First-principles data

Q: What does r2SCAN meta-GGA give for Ti$_3$O$_3$N$_2$ (Cmcm, #63)?
A: The volume is 11.4 Å³ per atom.

Task: estimate the r2SCAN+rVV10 result for Ba$_3$B$_6$O$_{11}$F$_2$ (P2$_1$, #4).
Answer: net moment 0.00 μB per atom

Task: estimate the r2SCAN+rVV10 result for TaCuRb$_2$Te$_4$ (Fddd, #70).
Answer: shear modulus 6 GPa and Young's modulus 16 GPa

Q: What does r2SCAN+rVV10 give for Zn2Sn2SbAs3 (C2)?
A: The net moment is 0.00 μB per atom.

Q: What does r2SCAN meta-GGA give for TaS$_4$ (P4/mcc, #124)?
A: The energy of formation is -0.62 eV per atom.

Task: estimate the r2SCAN meta-GGA result for Be$_8$CuGe$_4$Si$_3$P$_{16}$ (I$\bar{4}$, #82).
Answer: net moment 0.00 μB per atom

Task: estimate the HSEsol result for Cs16Hg7BeI8Br24 (Cm).
Answer: net moment 0.00 μB per atom

Task: estimate the r2SCAN meta-GGA result for TaTi$_{15}$Pb$_{16}$O$_{48}$ (I4mm, #107).
Answer: net moment 0.00 μB per atom

Task: estimate the r2SCAN+U+rVV10 result for MnCdI$_4$ (C2/m, #12).
Answer: energy of formation -0.78 eV per atom

Q: What does r2SCAN meta-GGA give for half-Heusler CuMgSb (F$\bar{4}$3m, #216)?
A: The bulk modulus is 75 GPa.

Q: What does r2SCAN meta-GGA give for Er$_2$Dy$_3$S$_6$ (C2/m, #12)?
A: The shear modulus is 53 GPa and the Young's modulus is 130 GPa.

Task: estimate the r2SCAN+rVV10 result for Ba$_4$KSb$_3$O(100) (I4/mcm, #140).
Answer: surface energy 0.49 J/m²